Simulation summary

Ti at the Σ5 (210)[001] symmetric tilt grain boundary in fcc Ir, 1.21 solute atoms per nm² by r²SCAN (remark: this method missed its lab check) → solute segregation energy from its most stable site in bulk Ir to the most favourable segregation site (negative for exothermic segregation) -0.12 eV